First-principles data

According to r2SCAN meta-GGA, orthorhombic magnesium zirconium nitride (MgZr₃N) [Pmmm, no. 47] has a maximum ρλ over the transport axes of 34.1 ×10⁻¹⁶ Ω m².

At the r2SCAN+rVV10 level, monoclinic Bi₄Sb₂S₉ [C2/c, no. 15] shows a band-gap shift per unit pressure of -154 meV/GPa, a calculated hydrostatic deformation potential of the gap (dE_g/dlnV) of 3.90 eV and a bulk modulus under hydrostatic loading of 25.4 GPa.

According to r2SCAN meta-GGA, the 193Ir Mössbauer spectrum of Ta2Nb5Ir [I4/mmm] has an Ir isomer shift relative to Ir metal of 1.44 mm/s.

At the r2SCAN meta-GGA level, orthorhombic calcium gallium nitride (Ca₂GaN) [Cmcm, no. 63] shows an unscreened free-electron (Drude) plasma energy of 2.65 eV, a minimum unscreened ħω_p over polarizations of 1.06 eV, an energy of the lowest-lying plasmon of 11.23 eV, a threshold photon energy ħω_ib for interband absorption of 0.35 eV, a solar-weighted absorptance of an optically thick sample of 54 % and a daylight transmittance of a 10 nm film of 44 %.